First-principles data

Within r2SCAN on HSE06 geometries, the (La(Hf)–Zr(Hf)) defect complex in m-HfO₂ (charge +2, spin 3/2, about C1 symmetry, nucleus: O with 3 Hf at 2.13 to 2.28 Å and 1 O at 2.37 Å, with the most spin) is found to have a ¹⁷O quadrupolar coupling constant CQ of -11.6 MHz and a local spin population from Voronoi analysis of 0.678 electrons.